According to r²SCAN, orthorhombic LuPSe (Pnma) has an E_f of -1.5 eV/atom.
At the r2SCAN+rVV10 level, tetragonal Hf-Ta-Ga compound HfTaGa6 (P4/mmm) shows an E_f of -0.3 eV/atom.
According to r2SCAN+rVV10, Zn2NiAl4Ge4S12 (I-42m) has an E_f of -0.7 eV/atom.
At the r2SCAN+rVV10 level, Rb2Ag17 (Fmmm) shows an E_f of 0.0 eV/atom.
At the r²SCAN level, tetragonal Fe4BAs2 (I4/mcm) shows an E_f of -0.1 eV/atom.
At the r2SCAN+rVV10 level, orthorhombic ordered Ga0.2Al0.8P (Cmc21) shows an E_f of -0.7 eV/atom.
According to r²SCAN, orthorhombic ordered LaGa0.5Al0.5N2 (Pbca) has an E_f of -1.2 eV/atom.
At the r²SCAN level, PdPbBi (P213) shows an E_f of -0.1 eV/atom.
According to r2SCAN+rVV10, monoclinic SnIr2TeSe2 (P21) has an E_f of -0.3 eV/atom.
According to PBEsol, Ta2ReZn (Fm-3m) has an E_f of 0.0 eV/atom.
According to r²SCAN, triclinic K3CaMg5Al3P8 (P1) has an E_f of -0.9 eV/atom.
At the r²SCAN level, monoclinic HfGe3O8 (P2/c) shows an E_f of -2.3 eV/atom.